DFT results

formula  symmetry  case  theory  remark  result
orthorhombic CaAu2  Imma  -  RPBE  not checked against measurements  squared Drude plasma frequency (ħω_p)² along a 33.5 eV²; ħ²ω_p² (Drude, E ∥ b) 19.3 eV²; squared Drude plasma frequency (ħω_p)² along c 28.6 eV²
SiO2 (amorphous, surface OH: 4.1 nm⁻²)  -  band of the umbrella of CH3 bonded to O (one mode per cell) at the reacting site after the step O-H* + SiMe3(OMe) → O-SiMe2(OMe)* + CH4, cell area 1.5 nm²  DFT-PBEsol  not checked against measurements; one small patch, and a learned potential made the glass; the product may have lower forms  infrared band strength per cell for out-of-plane polarisation 0.2 km/mol
tungsten at the symmetric [1-10] tilt boundary Σ3 (112) of fcc rhodium  -  replacing Rh, 2.83 solute atoms per nm²  r2SCAN + Landauer transport  this method missed its lab check on pure metals' clean boundaries; the solute hardly binds there; the solute's site lies off the boundary plane; may not be converged  increase in resistance-area product over the clean boundary 0.078 fΩ m²; RA 0.446 fΩ m²; average reflection probability R 50.8 %; areal Landauer conductance 1.139 ×10¹⁵ S/m²
wurtzite GaN  P6_3mc  S_N-V_Ga complex, charge 0, spin 1, about C1 symmetry, nucleus: Ga with 4 N at 1.92 to 1.95 Å, 1.93 Å from the atom with the most spin  PBEsol on HSE06 geometries  -  ⁶⁹Ga quadrupole coupling constant 11.3 MHz; Voronoi spin population of the atom -0.002 electrons